SiH3SiH2SiH2* on Si-terminated tetragonal WSi2(112) with Br* preadsorbed at 6.4 nm⁻², simulation cell of 1.24 nm² in the surface plane | rev-vdW-DF2 (remark: the surface itself rearranges; the layer rearranges into a lower form than its reference) | shortest adsorbate-surface Si-Si bond length 2.48 angstrom | d(Si_ads–W_surf), shortest 2.61 angstrom | d(H_ads–Si_surf), shortest 1.66 angstrom | longest silicon-hydrogen bond length in the adsorbate 1.71 angstrom | maximum Si–Si bond distance in the adsorbate 2.37 angstrom
SiH3Cl adsorbed on Si-terminated C54-TiSi2(111) precovered with 1.7 C6H6 per nm², 1.82 nm² cell | rev-vdW-DF2 (remark: a pose with a barely broken bond is lower; an adsorbed state may be short-lived) | shortest adsorbate-surface Si-Si bond length 2.74 angstrom | d(Si_ads–Ti_surf), shortest 2.77 angstrom | d(H_ads–Ti_surf), shortest 1.82 angstrom | longest silicon-hydrogen bond length in the adsorbate 1.65 angstrom | d(Si–Cl) in the adsorbate 2.15 angstrom
SiH3SiH2SiH2 adsorption on NiSi(111) terminated by both Ni and Si, bearing 1.9 preadsorbed ethylcyclopentadienyl ligands per nm², simulation cell of 1.54 nm² in the surface plane | rev-vdW-DF2 | shortest adsorbate-surface Si-Si bond length 2.36 angstrom | longest silicon-hydrogen bond length in the adsorbate 1.50 angstrom | maximum Si–Si bond distance in the adsorbate 2.35 angstrom